First-principles data

Co segregant at the N-terminated Mo(110)/TiN(111) coincidence interface, 1 solute per 0.98 nm², 14:13 surface unit cell match, twist angle 0.8°, TiN strain 0.2% and -2.7% by r²SCAN (remark: not checked against measurements; an idealized interface, with no sites tried inside the TiN; the fracture surfaces are metastable) → solute free-surface segregation energy, Mo fracture surface vs bulk Mo substitutional site (negative if favourable) -0.95 eV
Pd located at the Σ5 (001) twist grain boundary of bcc Mo, 0.99 nm² per solute atom by r²SCAN (remark: not checked against measurements) → free-surface segregation energy, ΔE_seg^FS, relative to substitutional solute in bulk Mo, for the lowest-energy site on either fracture surface (negative = segregation favored) -2.13 eV